DFT results

Task: estimate the PBEsol on HSE06 geometries result for an O-vacancy complex in diamond (C) (charge 0, spin 1, about C3v symmetry, nucleus: C with 4 C at 1.50 to 1.56 Å, 1.5 Å from the atom with the most spin, mean of 6 alike).
Answer: isotropic ¹³C hyperfine coupling constant -4.94 MHz, dipolar part of the ¹³C hyperfine interaction, (A∥ − A$_{iso}$)/2 1.13 MHz and Voronoi spin population of the atom 0.010 electrons

Task: estimate the DFT-HSE06 result for a defect pair of a substitutional C impurity at the O site and a substitutional C impurity at the Si site in α-quartz SiO$_{2}$ (P3$_{2}$21, No. 154) (charge +1, spin 1/2, about C1 symmetry, nucleus: C with 1 O at 1.33 Å, 1 C at 1.45 Å and 1 Si at 1.93 Å, part of the defect and with the most spin).
Answer: isotropic ¹³C hyperfine coupling constant 82.4 MHz, dipolar part of the ¹³C hyperfine interaction, (A∥ − A$_{iso}$)/2 59.1 MHz, Voronoi spin population of the atom 0.583 electrons, atomic s spin population ρ$_{s}$ (PAW sphere) 0.022 electrons and p-projected spin magnetization within the atom's PAW sphere 0.307 electrons

Q: What does PBEsol on HSE06 geometries give for a defect pair of a substitutional F impurity at the C site and a Si vacancy in 4H-SiC (4H polytype, charge 0, spin 1/2, on the hexagonal site of C and the quasi-cubic site of Si, about C1 symmetry, nucleus: C with 4 Si at 1.88 to 1.90 Å, 2.93 Å from the atom with the most spin)?
A: The isotropic ¹³C hyperfine coupling constant is 10.7 MHz, the dipolar part of the ¹³C hyperfine interaction, (A∥ − A$_{iso}$)/2 is 5.84 MHz and the Voronoi spin population of the atom is 0.051 electrons.

Q: What does DFT-HSE06 give for interstitial C in GaAs (charge +1, spin 1/2, about C2v symmetry, nucleus: C with 1 Ga at 1.90 Å and 2 As at 1.92 Å, part of the defect and with the most spin)?
A: The isotropic ¹³C hyperfine coupling constant is 105 MHz, the dipolar part of the ¹³C hyperfine interaction, (A∥ − A$_{iso}$)/2 is 61.1 MHz, the Voronoi spin population of the atom is 0.692 electrons, the atomic s spin population ρ$_{s}$ (PAW sphere) is 0.027 electrons and the p-projected spin magnetization within the atom's PAW sphere is 0.348 electrons.

Q: What does r²SCAN on HSE06 geometries give for a defect pair of a substitutional C impurity at the O site and an O vacancy in ordered Hf$_{0.5}$Zr$_{0.5}$O$_{2}$ (Pc, No. 7) (polar orthorhombic phase, Hf and Zr in alternate (001) planes, charge +3, spin 1/2, on the O site with 1 Hf and 2 Zr at a mean 2.11 Å and the O site with 2 Hf and 1 Zr at a mean 2.11 Å, about C1 symmetry, nucleus: C with 1 O at 1.40 Å, 2 Hf at 2.19 to 2.42 Å and 1 Zr at 2.27 Å, part of the defect and with the most spin) (remark: in a test radical the isotropic part was over 25% off the all-electron value)?
A: The isotropic ¹³C hyperfine coupling constant is 120 MHz and the dipolar part of the ¹³C hyperfine interaction, (A∥ − A$_{iso}$)/2 is 65.8 MHz.

Task: estimate the PBEsol on HSE06 geometries result for interstitial C in Si (charge +1, spin 1/2, about C2v symmetry, nucleus: C with 3 Si at 1.77 to 1.85 Å, part of the defect and with the most spin) (remark: another electronic state than HSE06's).
Answer: isotropic ¹³C hyperfine coupling constant 15.3 MHz, dipolar part of the ¹³C hyperfine interaction, (A∥ − A$_{iso}$)/2 16.5 MHz and Voronoi spin population of the atom 0.190 electrons

Q: What does r²SCAN on HSE06 geometries give for C on O's site in α-Al2O3 (R-3c) (charge +1, spin 1/2, about C1 symmetry, nucleus: C with 1 O at 1.56 Å and 3 Al at 1.94 to 2.06 Å, part of the defect and with the most spin) (remark: this charge is never the stable one; in a test radical the isotropic part was over 25% off the all-electron value)?
A: The isotropic ¹³C hyperfine coupling constant is 121 MHz and the dipolar part of the ¹³C hyperfine interaction, (A∥ − A$_{iso}$)/2 is 72.0 MHz.

Task: estimate the DFT-HSE06 result for a substitutional C impurity at the O site in MgO (charge +1, spin 3/2, about Oh symmetry, nucleus: C with 6 Mg at 2.25 Å, part of the defect and with the most spin).
Answer: isotropic ¹³C hyperfine coupling constant 0.43 MHz, dipolar part of the ¹³C hyperfine interaction, (A∥ − A$_{iso}$)/2 0.00 MHz, Voronoi spin population of the atom 2.213 electrons, atomic s spin population ρ$_{s}$ (PAW sphere) 0.042 electrons and p-projected spin magnetization within the atom's PAW sphere 1.187 electrons